Q: What does ωB97M-V/SMD//B3LYP-D4 give for aqueous Si(OSi(OH)3)(OH)2-NHSiH3 (starting species, no attack yet on the dash-marked bond)?
A: The Wiberg bond index of the Si–N bond to the leaving group is 0.79, the IAO charge on the central Si atom is 1.92 e, the leaving-nitrogen IAO charge is -1.21 e, the E(HOMO) is -9.941 eV and the lowest virtual orbital energy εL (possibly a diffuse state) is 0.560 eV.

Q: What does transition-state theory on optB88-vdW//r²SCAN+rVV10 give for the reaction Ta(NMe2)5 → Ta(NMe2)4* + NMe2* (Ta(NMe2)5 = pentakis(dimethylamido)tantalum) at a full inhibitor layer of bis(dimethylamino)dimethylsilane (bound by SiMe2(NMe2)2 → SiC4H12N* + C2H6N*; 1.3 per nm²), less one molecule per cell, on clean W(110) (1.48 nm² slab cell, gas phase at 10 Pa) (remark: not checked against measurements; its electronic state is in doubt; with estimated vibrations)?
A: The log10 of the site-normalised net rate (s⁻¹) at 150 °C, parallel reactions not considered is -5.3, the log10 of the site-normalised net rate (s⁻¹) at 250 °C, parallel reactions not considered is -5.4 and the log10 of the site-normalised net rate (s⁻¹) at 350 °C, parallel reactions not considered is -5.6.